Relaxed structures from a DFT study of these cases:
- an O vacancy with added 2 F near the interface of monoclinic HfO2(001) on amorphous SiO2
- an O vacancy near the interface of monoclinic HfO2(001) on amorphous SiO2

They can include metastable forms and reference structures, such as a clean host or a free molecule. Learned potentials proposed many of the starting structures, and made any amorphous part.

A periodic cell (F2Hf50O177Si39, charge -1, net moment 1 μB), relaxed in HSE06:
268
Lattice="11.4649 0 0 0.1224 11.5557 0 0 0 26.6217" pbc="T T T"
O 10.491 1.839 0.105
O 0.516 4.093 0.055
O 2.87 8.663 0.071
O 7.939 8.851 0.088
O 3.448 11.341 0.076
O 1.178 6.745 0.221
O 6.16 4.176 0.301
O 2.77 2.317 0.505
O 9.632 5.308 0.522
O 0.583 9.317 0.513
O 7.447 0.289 0.593
O 5.46 7.057 0.704
Hf 5.68 11.428 0.685
Hf 3.56 6.814 0.94
Hf 9.991 9.021 0.982
Hf 0.775 2.248 1.227
Hf 7.756 4.507 1.251
Hf 9.109 0.8 1.408
Hf 4.729 3.224 1.395
Hf 2.394 10.117 1.541
Hf 0.124 5.604 1.603
Hf 6.824 8.006 1.665
O 1.187 0.331 1.764
O 8.313 2.705 1.816
O 3.63 4.942 1.759
O 5.875 9.758 1.88
O 10.622 7.361 2.008
O 5.465 1.472 2.353
O 10.126 10.704 2.39
O 0.913 3.787 2.545
O 7.736 6.186 2.454
O 3.276 8.375 2.542
O 10.817 1.759 2.736
O 8.611 8.679 2.69
O 3.864 10.987 2.74
O 6.305 4.032 2.818
O 1.665 6.281 2.839
O 3.545 2.882 3.214
O 10.327 5.124 3.237
O 8.113 0.565 3.257
O 1.264 9.767 3.276
O 5.854 7.592 3.444
Hf 0.207 0.017 3.656
Hf 7.159 2.313 3.68
Hf 2.623 4.646 3.709
Hf 9.49 6.977 3.747
Hf 4.827 9.37 3.721
Hf 3.95 1.075 4.006
Hf 1.766 7.951 4.144
Hf 8.667 10.296 4.093
Hf 10.878 3.364 4.168
Hf 6.321 5.722 4.169
O 1.936 0.82 4.385
O 8.876 3.019 4.507
O 4.338 5.383 4.489
O 11.229 7.602 4.538
O 6.629 10.026 4.477
O 5.862 1.303 5.02
O 10.537 10.585 5.032
O 1.328 3.648 5.098
O 8.213 5.87 5.088
O 3.662 8.274 5.131
O 11.17 1.477 5.337
O 8.857 8.508 5.3
O 4.346 10.761 5.304
O 6.618 3.756 5.374
O 2.095 6.089 5.419
O 3.613 2.055 5.89
O 1.372 8.935 5.939
O 8.262 11.332 5.9
O 10.522 4.383 5.962
O 6.001 6.649 6.017
Hf 6.249 11.103 6.209
Hf 1.607 1.746 6.288
Hf 8.502 4.022 6.346
Hf 10.794 8.553 6.338
Hf 3.974 6.376 6.372
Hf 9.91 0.399 6.706
Hf 5.317 2.794 6.734
Hf 3.106 9.653 6.722
Hf 0.801 5.071 6.811
Hf 7.864 7.268 6.755
O 2.151 11.445 7.017
O 8.992 2.223 7.14
F 6.866 9.178 7.11
O 4.406 4.564 7.152
O 11.421 6.861 7.315
O 6.213 1.085 7.638
O 10.873 10.266 7.632
O 1.679 3.344 7.707
O 4.054 7.985 7.718
O 8.625 5.611 7.763
O 4.913 10.477 7.841
O 0.11 1.277 7.94
O 7.043 3.626 7.986
O 2.496 5.906 8.051
O 9.357 8.184 8.054
O 8.792 0.052 8.483
O 4.307 2.452 8.543
O 2.054 9.31 8.511
O 11.191 4.682 8.622
O 6.719 7.058 8.64
Hf 7.916 1.865 8.913
Hf 1.093 11.104 8.862
Hf 3.354 4.21 9.001
Hf 5.637 8.772 9.022
Hf 10.269 6.49 9.088
Hf 4.725 0.567 9.273
Hf 0.173 2.869 9.374
Hf 7.136 5.223 9.432
Hf 2.466 7.544 9.44
Hf 9.383 9.843 9.367
O 2.706 0.302 9.606
O 5.136 4.926 9.848
O 7.397 9.47 9.808
O 9.649 2.398 9.877
O 0.561 7.026 9.978
O 6.596 0.839 10.238
O 11.269 10.114 10.179
O 2.024 3.172 10.296
O 9.013 5.307 10.341
O 4.372 7.681 10.286
O 5.029 10.279 10.399
O 0.484 0.969 10.549
O 7.342 3.284 10.524
O 2.879 5.557 10.676
O 9.753 7.844 10.747
O 4.33 1.614 11.044
O 2.14 8.758 11.134
O 8.989 10.986 11.097
O 11.255 3.837 11.249
Hf 2.358 1.171 11.519
O 6.801 6.123 11.5
Hf 9.214 3.619 11.572
Hf 4.778 5.934 11.627
Hf 0.16 8.203 11.738
Hf 7.142 10.309 11.745
Hf 6.139 2.159 11.786
Hf 10.774 11.518 11.822
F 5.934 8.555 11.895
Hf 3.945 9.402 11.895
Hf 1.549 4.55 12.012
O 3.04 11.082 12.281
O 5.056 3.903 12.448
Hf 8.475 7.087 12.486
O 1.456 6.762 12.596
O 8.177 8.985 12.692
O 11.103 9.827 12.686
O 9.668 1.627 12.816
O 2.567 2.875 12.823
O 7.235 0.644 12.885
O 7.639 3.048 13.027
O 3.959 7.585 12.986
O 9.364 4.955 13.069
O 5.449 10.595 13.114
O 0.713 0.62 13.172
O 3.285 5.266 13.332
O 10.518 7.054 13.27
Si 3.997 3.239 13.518
O 4.823 1.7 13.566
Si 8.271 1.684 13.639
Si 2.704 6.769 13.614
O 0.472 4.695 13.668
Si 10.608 5.525 13.954
Si 5.012 0.166 14.222
O 1.625 9.772 14.271
O 8.032 6.857 14.431
Si 0.797 11.208 14.452
O 10.745 10.922 15.018
O 3.847 11.253 15.033
O 3.923 3.495 15.076
O 2.307 7.343 15.082
O 8.203 1.682 15.269
O 6.091 0.309 15.41
Si 1.674 8.766 15.546
O 10.406 5.305 15.555
O 9.014 8.986 15.677
O 1.396 0.31 15.778
Si 8.223 7.573 15.842
Si 10.385 9.72 16.046
O 0.149 8.646 16.05
Si 6.899 1.416 16.238
Si 2.874 11.142 16.292
O 6.037 2.783 16.482
Si 4.624 3.592 16.504
O 6.769 7.825 16.475
O 2.584 9.569 16.634
O 4.767 5.173 16.794
O 8.982 6.742 17.039
Si 10.245 5.746 17.095
O 3.554 2.973 17.536
O 10.268 10.351 17.515
O 3.359 0.327 17.582
O 0.126 6.497 17.588
O 7.22 0.786 17.695
O 4.564 7.718 17.694
Si 6.074 8.324 17.82
Si 4.192 6.156 17.947
O 6.324 9.908 17.884
O 2.613 5.992 18.14
O 10.043 4.579 18.245
Si 3.07 1.702 18.385
O 1.5 1.762 18.731
Si 7.047 11.095 18.71
Si 1.186 6.343 18.785
Si 10.079 10.602 19.078
O 6.637 7.718 19.229
O 4.968 5.669 19.276
O 8.482 10.704 19.371
O 10.758 0.386 19.47
O 1.302 7.706 19.624
O 3.971 1.717 19.709
Si 10.722 4.351 19.729
O 0.659 5.163 19.754
Si 0.404 1.469 19.889
O 10.752 9.399 19.934
O 5.973 11.403 19.873
O 11.033 2.822 20.099
Si 6.13 6.443 20.075
O 7.37 5.461 20.33
Si 0.726 8.91 20.501
O 1.836 10.1 20.461
Si 4.83 0.783 20.692
O 9.785 4.875 20.941
O 1.218 0.975 21.219
O 5.831 1.724 21.526
O 5.454 6.834 21.501
Si 8.317 5.024 21.562
Si 2.224 11.207 21.594
O 3.827 11.516 21.558
O 5.221 4.207 21.994
O 0.547 8.468 22.052
O 7.743 3.603 22.152
Si 6.243 3.011 22.383
Si 5.024 5.707 22.58
O 8.278 6.204 22.691
O 1.739 10.577 23.025
O 3.527 5.832 23.103
Si 0.745 9.321 23.411
O 6.055 2.49 23.91
O 5.992 5.846 23.864
O 10.779 9.825 23.936
Si 7.382 6.625 23.994
O 7.098 8.187 24.244
O 10.129 0.703 24.33
O 11.22 2.989 24.421
O 1.693 4.674 24.36
O 8.281 10.414 24.477
O 3.525 1.452 24.584
Si 3.198 5.183 24.561
O 1.315 8.392 24.598
O 10.7 5.503 24.756
Si 9.806 10.767 24.797
Si 4.799 2.449 24.905
O 4.133 3.907 24.923
Si 0.318 4.36 25.072
Si 11.087 1.615 25.211
O 8.144 6.05 25.302
Si 7.268 9.432 25.288
O 1.126 1.082 25.659
O 3.426 6.233 25.701
O 5.943 10.223 25.707
Si 9.684 6.223 25.779
Si 2.758 1.113 25.977
O 10.147 7.726 26.006
Si 1.37 8.22 26.199
O 5.199 1.854 26.372
O 9.968 10.761 26.41

A periodic cell (F2Hf50O177Si39, charge -2), relaxed in HSE06:
268
Lattice="11.4649 0 0 0.1224 11.5557 0 0 0 26.6217" pbc="T T T"
O 0.516 4.092 0.05
O 3.447 11.336 0.047
O 10.498 1.839 0.094
O 2.869 8.663 0.075
O 7.945 8.846 0.119
O 1.166 6.744 0.2
O 6.172 4.191 0.299
O 2.765 2.317 0.482
O 9.637 5.319 0.521
O 0.577 9.32 0.501
O 7.431 0.265 0.647
O 5.467 7.049 0.768
Hf 5.648 11.406 0.757
Hf 3.562 6.83 0.975
Hf 9.997 9.033 0.985
Hf 0.782 2.244 1.223
Hf 7.763 4.514 1.26
Hf 9.104 0.809 1.407
Hf 4.734 3.236 1.389
Hf 0.14 5.599 1.597
Hf 2.424 10.121 1.552
O 1.188 0.331 1.743
O 3.632 4.947 1.745
Hf 6.82 8.024 1.725
O 8.316 2.711 1.799
O 5.884 9.744 1.906
O 10.633 7.365 1.998
O 5.494 1.49 2.35
O 10.123 10.707 2.379
O 0.915 3.788 2.535
O 7.756 6.177 2.486
O 3.279 8.376 2.555
O 10.818 1.763 2.722
O 8.635 8.674 2.729
O 3.903 11.008 2.674
O 6.308 4.04 2.82
O 1.681 6.278 2.817
O 3.544 2.905 3.177
O 10.334 5.123 3.224
O 1.252 9.774 3.247
O 8.18 0.602 3.291
O 5.909 7.591 3.53
Hf 0.214 0.025 3.643
Hf 7.145 2.308 3.691
Hf 2.627 4.639 3.706
Hf 9.507 6.978 3.716
Hf 4.841 9.362 3.859
Hf 3.971 1.078 3.982
Hf 1.778 7.967 4.122
Hf 8.677 10.325 4.109
Hf 10.873 3.352 4.158
Hf 6.333 5.7 4.193
O 1.909 0.881 4.338
O 6.68 10.132 4.361
O 8.864 3.048 4.498
O 4.349 5.384 4.485
O 11.236 7.556 4.561
O 5.869 1.341 5.025
O 10.576 10.554 5.032
O 1.304 3.647 5.085
O 8.252 5.917 5.127
O 3.595 8.158 5.124
O 4.178 10.964 5.225
O 11.143 1.47 5.328
O 6.622 3.785 5.385
O 2.081 6.046 5.413
O 8.963 8.372 5.385
O 3.596 2.115 5.861
O 1.397 8.974 5.91
O 8.284 11.252 5.927
O 10.509 4.37 5.957
O 6.004 6.626 6.062
Hf 6.159 10.961 6.156
Hf 1.616 1.721 6.265
Hf 8.501 4.01 6.345
Hf 10.915 8.617 6.34
Hf 3.946 6.366 6.375
Hf 9.895 0.386 6.697
Hf 5.313 2.751 6.722
Hf 3.28 9.659 6.669
Hf 0.797 5.045 6.78
Hf 7.792 7.257 6.79
O 2.186 11.456 7.018
O 8.977 2.206 7.128
O 4.404 4.552 7.155
O 11.342 6.844 7.235
F 6.974 9.182 7.221
O 10.892 10.264 7.629
O 6.192 1.057 7.657
O 1.668 3.339 7.695
O 8.608 5.631 7.741
O 4.083 7.929 7.759
O 0.114 1.266 7.934
O 4.88 10.476 7.925
O 7.052 3.62 7.99
O 2.463 5.907 8.035
O 9.378 8.162 8.056
O 8.812 0.043 8.501
O 4.283 2.44 8.534
O 2.085 9.296 8.479
O 11.181 4.679 8.609
O 6.713 7.049 8.653
Hf 1.14 11.084 8.826
Hf 7.893 1.839 8.897
Hf 3.347 4.203 8.976
Hf 5.634 8.779 9.038
Hf 10.269 6.485 9.076
Hf 4.746 0.569 9.268
Hf 0.168 2.854 9.352
Hf 7.127 5.203 9.432
Hf 2.49 7.562 9.412
Hf 9.378 9.83 9.365
O 2.724 0.28 9.626
O 5.13 4.922 9.849
O 7.409 9.431 9.849
O 9.64 2.394 9.866
O 0.561 7.064 9.923
O 11.27 10.1 10.165
O 6.609 0.823 10.262
O 2.017 3.166 10.285
O 9.007 5.293 10.318
O 4.383 7.69 10.315
O 5.07 10.276 10.447
O 0.492 0.964 10.539
O 7.332 3.275 10.524
O 2.878 5.549 10.665
O 9.753 7.821 10.761
O 4.336 1.625 11.05
O 2.149 8.768 11.124
O 8.991 10.971 11.105
O 11.251 3.838 11.237
Hf 2.366 1.162 11.508
O 6.801 6.117 11.499
Hf 9.214 3.614 11.554
Hf 4.775 5.937 11.618
Hf 0.166 8.214 11.708
Hf 6.14 2.154 11.792
Hf 7.139 10.302 11.756
Hf 10.78 11.517 11.796
Hf 3.949 9.401 11.91
Hf 1.548 4.538 11.988
F 5.934 8.54 11.962
O 3.049 11.086 12.306
O 5.06 3.907 12.454
Hf 8.477 7.09 12.482
O 1.447 6.76 12.566
O 8.188 8.984 12.711
O 11.126 9.833 12.678
O 9.672 1.624 12.81
O 2.564 2.872 12.817
O 7.236 0.642 12.9
O 7.647 3.049 13.028
O 3.94 7.586 13.002
O 9.369 4.962 13.052
O 5.451 10.593 13.14
O 0.707 0.618 13.167
O 3.271 5.26 13.323
O 10.52 7.064 13.28
Si 3.991 3.246 13.51
O 4.817 1.703 13.578
Si 8.278 1.684 13.635
Si 2.682 6.76 13.6
O 0.477 4.699 13.657
Si 10.613 5.529 13.938
Si 5.004 0.171 14.231
O 1.621 9.757 14.268
O 8.025 6.846 14.437
Si 0.781 11.189 14.431
O 10.729 10.909 15.006
O 3.924 3.509 15.07
O 2.273 7.32 15.074
O 3.843 11.256 15.05
O 8.206 1.685 15.27
O 6.081 0.319 15.423
O 10.408 5.299 15.545
Si 1.659 8.751 15.54
O 8.998 8.982 15.693
O 1.373 0.287 15.769
Si 8.214 7.563 15.841
Si 10.374 9.716 16.042
O 0.136 8.642 16.053
Si 6.9 1.425 16.235
Si 2.85 11.128 16.289
O 6.04 2.794 16.484
Si 4.621 3.593 16.498
O 6.764 7.817 16.487
O 2.572 9.551 16.629
O 4.76 5.171 16.806
O 8.976 6.731 17.038
Si 10.242 5.738 17.082
O 3.547 2.959 17.518
O 10.264 10.357 17.51
O 3.318 0.31 17.593
O 0.119 6.492 17.585
O 7.221 0.796 17.696
O 4.556 7.722 17.696
Si 6.066 8.329 17.823
O 6.317 9.915 17.882
Si 4.185 6.16 17.951
O 2.606 5.995 18.144
O 10.041 4.573 18.239
Si 3.055 1.699 18.377
O 1.487 1.784 18.73
Si 7.043 11.104 18.705
Si 1.176 6.346 18.783
Si 10.075 10.608 19.072
O 6.621 7.734 19.239
O 4.955 5.681 19.286
O 8.477 10.708 19.367
O 10.75 0.395 19.464
O 1.29 7.71 19.621
O 3.961 1.719 19.698
Si 10.711 4.357 19.727
O 0.65 5.167 19.755
Si 0.394 1.479 19.887
O 10.747 9.408 19.932
O 5.971 11.415 19.871
O 11.02 2.828 20.107
Si 6.116 6.457 20.085
O 7.36 5.477 20.33
Si 0.72 8.917 20.5
O 1.832 10.106 20.454
Si 4.825 0.795 20.687
O 9.772 4.888 20.934
O 1.213 0.979 21.212
O 5.82 1.744 21.515
O 5.442 6.847 21.51
O 3.823 11.524 21.549
Si 8.306 5.042 21.564
Si 2.219 11.212 21.59
O 5.212 4.222 21.996
O 0.544 8.476 22.049
O 7.733 3.618 22.148
Si 6.232 3.026 22.386
Si 5.018 5.72 22.593
O 8.271 6.226 22.686
O 1.734 10.583 23.017
O 3.526 5.85 23.122
Si 0.739 9.328 23.413
O 6.054 2.497 23.907
O 5.998 5.852 23.866
O 10.769 9.835 23.922
Si 7.384 6.638 24.005
O 10.12 0.709 24.322
O 7.093 8.193 24.271
O 11.227 2.993 24.411
O 1.701 4.683 24.368
O 8.271 10.412 24.494
O 3.532 1.462 24.571
Si 3.204 5.197 24.585
O 1.318 8.403 24.594
O 10.703 5.506 24.751
Si 9.797 10.773 24.797
Si 4.803 2.453 24.916
O 4.143 3.916 24.922
Si 0.321 4.363 25.07
Si 11.09 1.615 25.201
O 8.155 6.045 25.294
Si 7.262 9.436 25.329
O 1.128 1.071 25.625
O 3.441 6.246 25.721
O 5.938 10.22 25.746
Si 9.691 6.232 25.779
Si 2.758 1.109 25.96
O 10.143 7.738 25.993
Si 1.37 8.225 26.2
O 5.202 1.861 26.377
O 9.969 10.768 26.404

A periodic cell (F2Hf50O177Si39, charge +2), relaxed in HSE06:
268
Lattice="11.4649 0 0 0.1224 11.5557 0 0 0 26.6217" pbc="T T T"
O 0.525 4.065 0.044
O 10.489 1.815 0.105
O 2.879 8.636 0.075
O 7.95 8.832 0.105
O 3.445 11.316 0.089
O 1.189 6.726 0.212
O 6.158 4.143 0.31
O 2.788 2.285 0.524
O 9.636 5.283 0.515
O 0.593 9.292 0.502
O 7.452 0.252 0.635
O 5.474 7.021 0.725
Hf 5.686 11.395 0.659
Hf 3.566 6.78 0.9
Hf 10.004 9.001 0.953
Hf 0.785 2.218 1.204
Hf 7.765 4.476 1.233
Hf 9.13 0.765 1.398
Hf 4.718 3.191 1.374
Hf 2.398 10.09 1.528
Hf 0.133 5.569 1.558
Hf 6.831 7.988 1.657
O 1.182 0.296 1.779
O 8.304 2.668 1.83
O 3.621 4.913 1.762
O 5.875 9.731 1.907
O 10.628 7.334 2.001
O 5.471 1.457 2.382
O 10.127 10.677 2.413
O 0.914 3.763 2.534
O 7.749 6.158 2.458
O 3.283 8.349 2.557
O 10.822 1.731 2.741
O 8.619 8.656 2.731
O 6.31 4.021 2.822
O 1.655 6.258 2.834
O 3.855 10.957 2.766
O 3.542 2.854 3.225
O 10.322 5.088 3.221
O 8.131 0.524 3.305
O 1.252 9.726 3.276
O 5.877 7.562 3.468
Hf 0.328 11.535 3.642
Hf 7.148 2.279 3.65
Hf 2.623 4.617 3.675
Hf 9.506 6.942 3.679
Hf 4.831 9.334 3.718
Hf 3.949 1.048 4
Hf 10.869 3.331 4.135
Hf 6.316 5.683 4.145
Hf 1.773 7.919 4.106
Hf 8.664 10.273 4.102
O 1.93 0.797 4.397
O 8.865 2.993 4.512
O 4.332 5.379 4.489
O 6.65 9.978 4.519
O 11.229 7.55 4.557
O 5.871 1.275 5.049
O 1.309 3.617 5.096
O 8.224 5.878 5.115
O 10.531 10.519 5.061
O 3.647 8.241 5.153
O 4.353 10.723 5.324
O 11.147 1.423 5.358
O 6.606 3.747 5.375
O 2.076 6.059 5.417
O 8.948 8.334 5.385
O 3.611 2.021 5.91
O 1.375 8.94 5.931
O 10.504 4.342 5.957
O 5.978 6.634 6.034
O 8.275 11.243 5.989
Hf 6.246 11.091 6.213
Hf 1.601 1.717 6.272
Hf 8.497 3.98 6.32
Hf 10.87 8.596 6.319
Hf 3.936 6.361 6.353
Hf 9.919 0.374 6.734
Hf 5.309 2.784 6.723
Hf 7.769 7.219 6.745
Hf 3.109 9.646 6.727
Hf 0.789 5.027 6.761
O 2.126 11.417 7.03
O 4.382 4.551 7.147
F 6.816 9.119 7.104
O 8.96 2.167 7.155
O 11.314 6.824 7.226
O 6.212 1.07 7.682
O 1.663 3.33 7.706
O 8.592 5.615 7.738
O 10.872 10.229 7.658
O 4.035 7.962 7.756
O 4.901 10.472 7.872
O 0.095 1.254 7.967
O 7.039 3.616 7.982
O 2.454 5.907 8.044
O 9.342 8.15 8.034
O 2.042 9.303 8.536
O 4.312 2.46 8.555
O 11.165 4.667 8.598
O 6.695 7.055 8.637
O 8.848 0.032 8.667
Hf 7.904 1.844 8.913
Hf 1.089 11.101 8.885
Hf 3.333 4.213 8.983
Hf 10.268 6.452 9.04
Hf 5.623 8.77 9.01
Hf 4.699 0.59 9.261
Hf 0.169 2.861 9.366
Hf 7.105 5.201 9.402
Hf 2.492 7.531 9.44
Hf 9.379 9.72 9.354
O 2.704 0.342 9.585
O 5.118 4.93 9.845
O 7.365 9.525 9.785
O 9.628 2.415 9.878
O 0.537 7.059 9.929
O 11.199 10.18 10.205
O 6.617 0.776 10.316
O 2.011 3.191 10.294
O 8.979 5.337 10.345
O 4.414 7.729 10.353
O 5.024 10.277 10.449
O 7.321 3.28 10.515
O 0.491 0.98 10.594
O 2.875 5.585 10.676
O 9.707 7.865 10.73
O 4.35 1.617 11.043
O 2.147 8.712 11.149
O 11.226 3.857 11.22
Hf 2.376 1.202 11.524
Hf 9.205 3.611 11.546
O 6.788 6.143 11.47
O 8.988 10.5 11.486
Hf 4.762 5.935 11.631
Hf 6.859 10.536 11.62
Hf 0.195 8.168 11.739
Hf 6.107 2.24 11.835
Hf 3.917 9.378 11.946
Hf 10.881 11.506 11.932
Hf 1.523 4.555 12.008
F 6.109 8.642 12.066
O 2.959 11.045 12.195
Hf 8.507 6.998 12.332
O 8.457 9.532 12.434
O 5.051 3.959 12.485
O 1.467 6.734 12.624
O 11.245 9.793 12.699
O 9.636 1.557 12.77
O 2.555 2.91 12.811
O 7.184 0.696 12.861
O 7.694 3.07 13.024
O 9.257 5.096 12.995
O 3.973 7.546 13
O 5.347 10.691 13.103
O 0.754 0.661 13.208
O 10.521 7.074 13.208
O 3.254 5.233 13.383
Si 8.265 1.677 13.647
O 4.793 1.774 13.571
Si 3.943 3.347 13.567
O 0.363 4.659 13.6
Si 2.706 6.76 13.664
Si 10.56 5.557 13.921
O 7.985 7.235 14.203
Si 4.966 0.253 14.258
O 1.687 9.865 14.322
Si 0.859 11.29 14.538
O 10.774 11.015 14.983
O 3.863 3.49 15.132
O 2.3 7.402 15.087
O 3.808 11.344 15.062
O 8.205 1.681 15.261
O 6.095 0.344 15.386
O 10.336 5.321 15.494
Si 1.686 8.834 15.583
O 9.002 9.158 15.606
Si 8.195 7.756 15.73
O 1.407 0.384 15.871
O 0.14 8.738 16.024
Si 10.388 9.829 16.041
Si 6.893 1.442 16.252
O 6.042 2.82 16.443
O 6.742 7.923 16.374
Si 2.892 11.2 16.375
Si 4.625 3.624 16.538
O 2.593 9.62 16.681
O 4.77 5.213 16.763
O 8.968 6.854 16.852
Si 10.198 5.823 17.036
O 0.098 6.554 17.495
O 10.26 10.44 17.504
O 3.417 0.379 17.635
O 3.592 3.019 17.602
O 4.566 7.746 17.64
O 7.193 0.81 17.698
Si 6.075 8.343 17.778
Si 4.17 6.195 17.915
O 6.332 9.923 17.878
O 2.582 6.054 18.051
O 9.968 4.683 18.195
Si 3.095 1.75 18.451
O 1.517 1.779 18.741
Si 1.157 6.4 18.709
Si 7.028 11.114 18.723
Si 10.066 10.652 19.085
O 6.651 7.679 19.151
O 4.917 5.697 19.253
O 8.469 10.74 19.369
O 10.748 0.428 19.479
O 1.273 7.757 19.554
Si 10.689 4.405 19.665
O 0.625 5.215 19.662
O 3.977 1.769 19.779
Si 0.395 1.514 19.886
O 10.731 9.429 19.91
O 5.936 11.41 19.867
O 11.018 2.875 20.014
Si 6.117 6.434 20.037
O 7.342 5.435 20.301
Si 0.708 8.94 20.473
O 1.807 10.14 20.451
Si 4.822 0.784 20.729
O 9.772 4.908 20.897
O 1.195 1.018 21.226
Si 8.307 5.018 21.529
O 5.458 6.822 21.476
O 5.854 1.682 21.573
Si 2.193 11.238 21.592
O 3.801 11.526 21.575
O 5.241 4.183 21.987
O 0.54 8.475 22.022
O 7.763 3.592 22.137
Si 6.269 2.995 22.385
Si 5.033 5.69 22.549
O 8.27 6.192 22.669
O 1.7 10.596 23.022
O 3.535 5.79 23.084
Si 0.74 9.312 23.389
O 6.085 2.498 23.929
O 5.982 5.84 23.852
Si 7.382 6.598 23.973
O 10.771 9.777 23.959
O 10.145 0.673 24.33
O 7.117 8.161 24.252
O 11.218 2.969 24.413
O 1.709 4.643 24.357
Si 3.217 5.148 24.538
O 8.278 10.409 24.502
O 3.546 1.423 24.59
O 1.33 8.382 24.578
O 10.716 5.488 24.752
Si 9.811 10.744 24.795
Si 4.821 2.426 24.902
O 4.136 3.875 24.962
Si 0.328 4.337 25.05
Si 11.09 1.598 25.202
O 8.143 6.017 25.29
Si 7.279 9.4 25.284
O 1.133 1.09 25.691
O 3.441 6.208 25.682
O 5.948 10.177 25.727
Si 9.68 6.194 25.758
Si 2.773 1.092 25.974
O 10.147 7.695 26.015
Si 1.381 8.2 26.171
O 5.212 1.814 26.379
O 9.97 10.749 26.422
